Computed values

## zinc-blende ZnS, pair made of Ag replacing Zn and Cl replacing S, charge 0, atom: S with 3 Zn at 2.28 to 2.30 Å and 1 Ag at 2.44 Å, 2.4 Å from the defect
r2SCAN results
ground-state Bader charge of S: -0.90 e
change in S Bader charge relative to the perfect crystal: 0.04 e

## 2H-tungsten disulfide [P6₃/mmc], Ti replacing W, 2H polytype, at the measured lattice, charge 0
r2SCAN results
average Bader charge of 6 S atoms 2.4 Å from the defect center: -0.75 e
average Bader charge of 6 W atoms 3.2 Å from the defect center: 1.36 e
atoms-in-molecules (AIM) charge of one sulfur atom 3.9 Å from the defect's center: -0.69 e
average Bader charge of 2 S atoms 4.0 Å from the defect center: -0.69 e

## β-gallium oxide [C2/m], pair made of Be replacing Ga and S replacing O, charge -1, on the Ga site with 4 O at 1.84 to 1.87 Å and the O site with 3 Ga at 1.84 to 1.94 Å, atom: S with 1 Be at 2.13 Å and 2 Ga at 2.25 to 2.26 Å, part of the defect
r2SCAN results
ground-state Bader charge of S: -1.11 e